- Hf(SeO3)2 in #14: GGA-PBE ρ 4.72 g/cc, ΔE vs. competing phases -74 meV atom⁻¹, E_coh 5.06 eV/atom